Simulation summary

- Ba2ZrTiO6 (P4/mmm), -0.8% biaxial strain in the (110) plane: rigid-ion Morse (force field) V/N 13.6 A^3/atom